Computed values

r²SCAN shifted to the HSE06 gap run on Ba2HoO3Cl (space group No. 129) finished: refractive index extrapolated to infinite wavelength = 1.87, ion-clamped dielectric constant = 3.51, index of refraction n for 589 nm light = 1.90, long-wavelength birefringence = 0.033, birefringence at a wavelength of 589 nm = 0.035, Vd = 42